{"formula": "NiS6F2", "sg": "C2/m", "xc": "r2SCAN+rVV10", "unit-cell edge length a [Å]": 7.797, "lattice constant b [Å]": 11.21, "cell length c [Å]": 4.045, "density [g/cc]": 2.865, "mean nearest-neighbour distance [Å]": 1.963, "interaxial angle β in the conventional cell [°]": 108.6}
{"formula": "ZrTiCu4In2", "sg": "P4/mmm", "xc": "r²SCAN", "300 K lattice-scattering resistivity in the basal plane [micro-ohm cm]": 19.81, "phonon contribution to the c-axis resistivity at 300 K [micro-ohm cm]": 18.48, "electron-phonon coupling strength λ": 0.308, "mean free path of electrons at 300 K [nm]": 7.122}